DFT results

MnNbRh2 (P4/mmm, #123); PBEsol; calculated density 10.24 g cm⁻³; mean distance to the closest neighbouring atom 2.657 Å; cell parameter a 2.869 Å; c-axis length 20.91 Å; avg. NN distance at the Nb site (12 neighbors) 2.804 Å
Mg2ZnCdO4 (P-1); r2SCAN; calculated density 5.778 g cm⁻³; mean distance to the closest neighbouring atom 2.116 Å; cell parameter a 5.341 Å; cell length b 6.130 Å; c-axis length 6.213 Å